Simulation summary

When TiSnS4 [P3m1, trigonal] is calculated with r2SCAN+D3(BJ) (remark: doubtful), the hole effective mass (harmonic mean over directions) is 0.286 m₀. When Na2Si2Se5 [Cmcm, orthorhombic] is calculated with DFT-PBEsol, the hole effective mass (harmonic mean over directions) is 0.901 m₀. When Al3AsSb2 [I-4m2] is calculated with DFT (LDA), the hole effective mass (harmonic mean over directions) is 0.184 m₀, the GH is 32.36 GPa, the Young's modulus (Voigt–Reuss–Hill average) is 82.55 GPa, the elastic constant C11 is 111.1 GPa and the elastic constant C12 is 26.90 GPa. We ran DFT-PBEsol on ZrSi3C4 [P3m1, trigonal] and found that its hole effective mass (harmonic mean over directions) is 0.213 m₀. We ran GLLB-SC on BaSrTi2O6 [P4/mmm] (+2.4% biaxial strain in the (100) plane) (remark: doubtful) and found that its hole effective mass (harmonic mean over directions) is 1.497 m₀. When Cd4HgZnS6 [Cm, monoclinic] (at 3 GPa) is calculated with DFT-PBE, the hole effective mass (harmonic mean over directions) is 0.270 m₀. We ran DFT-PBE on tantalum pentoxide [Pmmn, orthorhombic] (-1.5% uniaxial strain along [010]) and found that its hole effective mass (harmonic mean over directions) is 2.316 m₀, its strain energy Es is 2.423 meV per atom and its uniaxial tensile stress (negative in compression) is -3.570 GPa. We ran DFT-r2SCAN on O3-NaRhO2 [R-3m, rhombohedral] (remark: doubtful) and found that its hole effective mass (harmonic mean over directions) is 4.279 m₀.